DFT results

Crystal & System & Theory & Remark & Result \\
\hline
orthorhombic Hf$_{0.5}$Zr$_{0.5}$O$_{2}$ MIM capacitor with (111)-oriented TiN electrodes, 5.6 added O atoms per nm² and one Hf replaced by Al & 7.8 Å from the electrode's outer plane at interface 1, in the orthorhombic Hf0.5Zr0.5O2, at a site bonded to 7 O, 6.3×10¹³ per cm² & LAK & one site in one model; not checked against measurements & formation energy at the electrode's Fermi level, against fcc Al and hcp Hf 0.92 eV \\
interstitial F in a stack of monoclinic HfO2(010) between TiN(001) electrodes with 3.7 more O per nm² & 2.6 Å from the electrode's outer plane at interface 1, 9.4×10¹³ per cm² & HSE06 & one site in one model; includes a wider rearrangement of the stack; not checked against measurements & defect formation energy at the electrode Fermi level, referenced to F$_{2}$ molecules -3.24 eV \\
N_O substitution in the TaN(001)/amorphous HfO$_{2}$/TaN(001) sandwich & 8.2 Å from the electrode's outer plane at interface 1, in the amorphous HfO2, at a site bonded to 3 Hf, 8.0×10¹³ per cm² & r2SCAN & one site in one model; not checked against measurements & defect formation energy at the electrode Fermi level, referenced to N$_{2}$ and O$_{2}$ molecules 3.08 eV \\
interstitial H in a stack of monoclinic HfO2(010) between Mo(110) electrodes with 5.6 more O per nm² & 1.6 Å from the electrode's outer plane at interface 1, 9.4×10¹³ per cm² & r2SCAN & one site in one model; not checked against measurements & defect formation energy at the electrode Fermi level, referenced to H$_{2}$ molecules -0.61 eV \\
interstitial O in an amorphous HfO$_{2}$ stack with W(110) electrodes on both sides and 6.2 extra O per nm² & 8.5 Å from the electrode's outer plane at interface 1, in the amorphous HfO2, 8.8×10¹³ per cm² & r2SCAN & one site in one model; includes a wider rearrangement of the stack; a lone defect's would differ; only one void was searched; not checked against measurements & defect formation energy at the electrode Fermi level, referenced to O$_{2}$ molecules -3.76 eV \\
Ti on Zr's site in a stack of monoclinic ZrO2(010) between TiN(001) electrodes & 2.0 Å from the electrode's outer plane at interface 1, at a site bonded to 1 N + 6 O, 9.2×10¹³ per cm² & LAK & one site in one model; not checked against measurements & formation energy at the electrode's Fermi level (against hcp Ti and hcp Zr) 1.39 eV \\
a Mo vacancy in a stack of amorphous Al2O3 between Mo(110) electrodes with 6.2 more O per nm² & 4.4 Å inside the electrode from interface 1, at a site bonded to 14 Mo, 8.9×10¹³ per cm² & LAK & one site in one model; not checked against measurements & formation energy at the electrode's Fermi level (against bcc Mo) 3.01 eV \\
H_i in a stack of amorphous Al$_{2}$O$_{3}$ between W(110) electrodes at 6.2 excess O per square nanometre & 1.2 Å from the electrode's outer plane at interface 1, 8.8×10¹³ per cm² & LAK & one site in one model; not checked against measurements & defect formation energy at the electrode Fermi level, referenced to H$_{2}$ molecules -0.52 eV \\